{"formula": "SbSCl", "sg": "No. 62", "case": "lattice parameters set to SbSBr values", "xc": "PBE+D3(BJ)", "mean distance to the nearest neighbour [Å]": 2.604, "mean distance from the Cl site to its 2 nearest neighbours [Å]": 2.800}
{"formula": "Nb₄As₂O", "sg": "No. 187", "xc": "MS2", "volume [Å³/atom]": 16.5}